When Be migration by the vacancy mechanism in ZnTe (space group F-43m) (zinc-blende, on Zn's site, paired with a vacancy of Zn, charge -2) is calculated with r²SCAN, the migration barrier in all three dimensions is 1.59 eV and the max. ETS over solute jumps is 1.59 eV. When a chemically disordered alloy of Gd0.125Y0.875VO4 (space group No. 141) is calculated with HSE, the calculated band gap is 4.49 eV. We ran HSE on AgC3N2H6S (space group P-1) and found that its calculated 1L band gap is 4.34 eV. We ran r²SCAN with HSE06 band edges on Mg on Ca's site in Ca2Mg(PO4)2·2H2O (space group P-1) (in the growth that favours it most) (remark: further charges may be stable) and found that its midgap formation energy is 0.54 eV. When a (110)-oriented surface of GaMn3N (space group No. 221) (terminated by 2 Mn over MnGaN and, on the other side, terminated by MnGaN over 2 Mn) is calculated with r²SCAN, the surface energy γ̄ (mean of top and bottom surfaces) is 1.53 J m⁻² and the average isotropic surface stress (positive = tensile) is 1.3 N/m. When the P_C–Sn_C center in cubic diamond (C) is calculated with HSE (remark: P_C–Sn_C(-1) may not be converged; shallow levels aren't counted), the lowest stable charge state q_min is -1 e. We ran r²SCAN with HSE06 band edges on a Zn_i center in ceria (CeO2) (remark: further charges may be stable) and found that its photoluminescence linewidth at 300 K for recombination of a valence-band hole with the defect in charge state +1 is 0.39 eV. We ran r²SCAN on a (11-20)-oriented surface of WLa6O12 (space group No. 148) (terminated by La over O) and found that its depth of empty surface states below the conduction band minimum is 0.54 eV and its scalar surface stress ½ Tr f (positive if tensile) is 1.4 N/m. When a (10-10)-oriented surface of Mo3NaSe3 (space group No. 176) (terminated by Se over Na) is calculated with r²SCAN, the surface energy per unit area is 0.15 J m⁻². When Mn2Ba3O8 (space group No. 166) is calculated with r²SCAN+U, the net magnetization is 0.00 μB/atom. We ran r²SCAN+rVV10 on a V_S^× center in SnIn4S4 (space group No. 205) (Wyckoff position 8c at (0.42, 0.42, 0.42), S-rich limit) and found that its unrelaxed defect formation energy is 2.94 eV and its variation of the total magnetic moment is 0.0 Bohr magnetons. When the Sc_Zr + Zr_Sc antisite pair in ZrSc2N3 (space group No. 164) (charge: 0) is calculated with r²SCAN, the ΔE for site exchange of a nearby atom pair is -0.17 eV. When interstitial Sc in YSc3O6 (space group Ia-3) is calculated with DD-RSH-CAM, the (0/-) CTL above the VBM is 6.75 eV and the (0/-) CTL below the CBM is 0.31 eV. When a (110)-oriented surface of GaCo5 (space group No. 12) (terminated by a half layer of Ga over Co) is calculated with r²SCAN, the E_vac − EF is 4.54 eV. When a (211)-oriented surface of VTa9O25 (space group No. 82) (terminated by O over O and Ta and, on the other side, terminated by O over TaO2, TaO2, O and TaO2) is calculated with r²SCAN, the surface energy γ̄ (mean of top and bottom surfaces) is 1.38 J m⁻² and the average isotropic surface stress (positive = tensile) is 0.6 N/m. We ran HSE on the Ge_Ga–Mn_Ga center in wurtzite GaN and found that its (2+/+) CTL above the VBM is 0.44 eV, its (2+/+) CTL below the CBM is 2.76 eV, its (+/0) CTL above the VBM is 1.18 eV and its (+/0) CTL below the CBM is 2.01 eV. When the B_Ga–O_As center in zinc-blende GaAs is calculated with r²SCAN (remark: B_Ga–O_As(-3) has rearranged away from the named sites), the metastable (2-/3-) CTL above the VBM is 0.82 eV. When a (10-10)-oriented surface of AlB2-type VB2 (space group No. 191) (terminated by a half layer of V over B) is calculated with r²SCAN, the E_vac − EF is 3.62 eV. Measurements on VB2 (P6/mmm) find a work function of 3.88 eV (probably effective work function, thermionic emission). We ran r²SCAN on a (10-12)-oriented surface of In2BP3O12 (space group No. 176) (terminated by O (out of InO) over a half layer of O, a half layer of O, a half layer of O, a half layer of O, P, P, In (out of InO) and 2 O, from the bulk band edges) and found that its electron affinity χ is 4.80 eV. We ran HSE on the Ti_Hf–V_Hf center in HfO2 (space group No. 29) (remark: Ti_Hf–v_Hf(+2) can rearrange into a lower defect; the host may rearrange around Ti_Hf–v_Hf(+2); Ti_Hf–v_Hf can rearrange into a lower defect; the host may rearrange around Ti_Hf(+2); v_Hf(0) can rearrange into a lower defect; the host may rearrange around v_Hf(0); v_Hf can rearrange into a lower defect) and found that its E_bind (> 0 is attractive) for Ti_Hf^•• + V_Hf^× -> (Ti_Hf–V_Hf)^•• is 0.62 eV. When a V_O center in Mo4BiCs5O16 (space group No. 15) (at (0.0, 0.08, 0.58), Wyckoff 8f) is calculated with r²SCAN with HSE06 band edges (remark: further charges may be stable), the ZPL for capture of a valence-band hole (initial charge state +1) is 3.03 eV, the lattice reorganization energy λ (h⁺ capture, initial q = +1) is 1.08 eV, the average phonon energy ⟨ħω⟩ for hole trapping at a defect of charge +1 is 68 meV, the classical barrier for nonradiative hole capture in charge state +1 is 0.88 eV, the Eem (radiative h⁺ capture, initial charge +1) is 1.95 eV and the photoluminescence linewidth at 300 K for recombination of a valence-band hole with the defect in charge state +1 is 0.69 eV. When the (101) surface of Ca2NiN2 (space group I4/mmm) (ending in Ca over N) is calculated with r²SCAN, the Δz of surface Ca (positive away from the slab center) is -0.23 Å. We ran HSE on a V_In center in InAgGeTe4 (space group No. 82) (remark: further charges may be stable) and found that its (+/-) CTL above the VBM is 0.17 eV, its (+/-) CTL below the CBM is 1.17 eV, its (-/3-) CTL above the VBM is 1.09 eV and its (-/3-) CTL below the CBM is 0.26 eV. When the (001) surface of AlPSe4 (space group P-42c) (ending in 2 Se over AlP) is calculated with r²SCAN+rVV10, the surface energy per unit area is 0.17 J m⁻².